With r2SCAN ΔSCF on r2SCAN+rVV10 geometries, we obtain for a surface Ge atom (bonded to 3 Ge, and to Ti of the adsorbate; 0.2 Å above the adsorbate-free surface's top heavy atom) beside the adsorbed product of the step Ge-H* + Ti(NMe2)4 → Ge-Ti(NMe2)3* + HNMe2 on Ge(100)-(2×1), with one H on each dimer atom (coverage 0.78 per nm²) (remark: its lab check passed, but had no case like this; a 3p hole stands in for the 3d one; the product may have lower forms) a core-level Ge 3d5/2 binding energy (from the vacuum level of the adsorbate-free surface, calibrated to one measured line) of 33.26 eV, a core-level Ge 3d5/2 binding-energy shift (relative to the substrate's own line) of -0.39 eV, an initial-state part of the Ge 3d5/2 shift (relative to the substrate's own line) of -0.43 eV and a final-state (screening) part of the Ge 3d5/2 shift (relative to the substrate's own line) of 0.04 eV.